Computed values

A 2D sheet of NdOI [P4/nmm] (1 layer) was studied in r²SCAN+D3(BJ), where its electron affinity χ equals 4.87 eV.
The V_Te^× defect (site 1 of 3) in Ga8Te3Se3S2 [P3m1] (48-atom cell, from the pure elements) was studied in PBE+D3(BJ), where its E_form equals 1.53 eV.
Within PBEsol, the Se_P defect (8-fold site) in tungsten diphosphide [C2/m] (1 in 24) is found to have a ΔE_sub of 1.15 eV.
niobia(010) [Pmmn] (6.4 Å film) was studied in PBE, where its ionization potential equals 5.91 eV. In experiments on Nb2O5 (phase not stated), the ionisation energy is 7.79 eV.